DFT results

## ordered Cd0.25Hg0.25Zn0.5S (P3m1)
Stillinger-Weber (force field) results
remark: without LO-TO splitting
highest optical phonon frequency at Γ: 450 cm^-1